crystal; symmetry; case; method; remark; result
BiSbTe3; P2/m; Sn on Sb's site, an ordered alloy; r2SCAN+rVV10; -; Bader charge of the Sn atom in charge state -1 0.66 e
cubic lanthanum(III) oxide; Ia-3; Sn_La, on the 8a site with 6 O neighbours at a mean 2.45 Å; r²SCAN; -; "Bader charge of the Sn atom in charge state +1 2.49 e; Bader charge of the Sn atom in charge state -1 1.32 e; Bader charge of the Sn atom in charge state -3 0.20 e"
fluorinated rutile SnO₂(110) (9.3 F/nm²); -; top Sn atom (originally bonded to 5 O and 1 F) carrying 3 OCH3 (the surface has 3 F fewer), 1.29 nm² cell; r2SCAN+rVV10; "a state may be metastable; sensitive to the slab's thickness"; "Bader partial charge on the tin atom 2.48 e; total ligand charge from Bader analysis -1.72 e; outward shift of the Sn atom 1.42 Å; minimum bond length of the Sn atom to the surface 2.15 Å; remaining surface coordination of the Sn atom, ligands excluded 2"